Computed values

crystal & space group & case & functional & result \\
\hline
tetragonal Sc3S4 & I4/mmm, No. 139 & -1.6% (100) biaxial strain & r²SCAN & DOS near E_F (about ±0.2 eV) 0.264 states/eV per atom; E_strained − E_unstrained 7.313 meV/atom; mean in-plane stress σ_∥ (positive = tensile) -3.928 GPa \\
CdCuOS & P4/nmm & - & r²SCAN & DOS near E_F (about ±0.2 eV) 0.243 states/eV per atom \\
YAu2Al & Fm-3m & on the lattice of ZrAu2Al & r2SCAN+rVV10 & DOS near E_F (about ±0.2 eV) 0.379 states/eV per atom; Fermi-surface average of v_F 8.351 10⁵ m/s \\
orthorhombic Mo3Nb2W & Amm2, No. 38 & - & r2SCAN+SOC & DOS near E_F (about ±0.2 eV) 0.483 states/eV per atom \\